1. La7 O12 Y1 (Pm, No. 6): DFT (PBEsol) onset of the high-absorption region (α ≥ 10/μm) 4.073 eV, reflectivity at 589 nm 16.96 %, RI at 589 nm 2.401, 589 nm extinction coefficient 0.000, RI at 193 nm 2.418, 193 nm extinction coefficient 1.208
2. double perovskite strontium aluminum tantalate, +1.5% (110) biaxial strain, out-of-plane dimension fixed: r2SCAN meta-GGA onset of the high-absorption region (α ≥ 10/μm) 4.798 eV, reflectivity at 589 nm 12.65 %, RI at 589 nm 2.104, 589 nm extinction coefficient 0.000, RI at 193 nm 1.676, 193 nm extinction coefficient 0.721
3. Ge1 Hf1 O8 Zn4 (C2/m, No. 12): DFT (PBEsol) onset of the high-absorption region (α ≥ 10/μm) 3.904 eV, reflectivity at 589 nm 15.45 %, RI at 589 nm 2.295, 589 nm extinction coefficient 0.031, RI at 193 nm 2.116, 193 nm extinction coefficient 0.854
4. O2 S1 Se1 Te2 (Pm, No. 6), -2% (001) biaxial strain: HSE06+D3 onset of the high-absorption region (α ≥ 10/μm) 3.296 eV, reflectivity at 589 nm 24.39 %, RI at 589 nm 2.952, 589 nm extinction coefficient 0.000, RI at 193 nm 1.629, 193 nm extinction coefficient 1.964
5. Ge1 P2 Pb1 (I-42d, No. 122): MS1 onset of the high-absorption region (α ≥ 10/μm) 1.278 eV, reflectivity at 589 nm 53.60 %, RI at 589 nm 4.623, 589 nm extinction coefficient 2.870, RI at 193 nm 0.991, 193 nm extinction coefficient 2.309
6. Ba1 Cu1 Lu1 Te3 (Cmcm, No. 63): HSE06 hybrid DFT onset of the high-absorption region (α ≥ 10/μm) 3.000 eV, reflectivity at 589 nm 26.74 %, RI at 589 nm 3.139, 589 nm extinction coefficient 0.094, RI at 193 nm 1.935, 193 nm extinction coefficient 2.152
7. HfNb2WO10 (P4), at 10 GPa: MS-PBEl onset of the high-absorption region (α ≥ 10/μm) 3.929 eV, reflectivity at 589 nm 17.33 %, RI at 589 nm 2.426, 589 nm extinction coefficient 0.001, RI at 193 nm 2.034, 193 nm extinction coefficient 1.456
8. Al1 Bi2 La1 O6 (R3, No. 146): r2SCAN+rVV10 onset of the high-absorption region (α ≥ 10/μm) 3.520 eV, reflectivity at 589 nm 17.66 %, RI at 589 nm 2.450, 589 nm extinction coefficient 0.000, RI at 193 nm 2.074, 193 nm extinction coefficient 1.424